Mg₂Pd₃O₈ in P6₃mc, No. 186, point defect Ir_Pd, 1-in-6 replacement / DFT (PBEsol) (remark: doubtful) / net μ_spin per cell: 1 μ_B / highest spin magnetic moment among all atomic sites: 0.375 μ_B
ordered Ge₀.₅Si₀.₅O₂ in P2₁, No. 4, (001) face, slab thickness = 14.3 Å / PBE+D3 (remark: doubtful: it includes the strain energy of another functional's geometry) / surface formation energy: 1.46 J/m^2